r2SCAN meta-GGA gives I bound to the Os vacancy in AlOs (space group Pm-3m, No. 221) (I coordinated by 8 Al and 6 Os, vacancy formation energy included, I from HI releasing H2, removed Os referenced to elemental Os) (remark: not checked against measurements) a solution energy E_sol excluding zero-point energy of 4.58 eV and a solution energy E_sol including zero-point energy of 4.59 eV.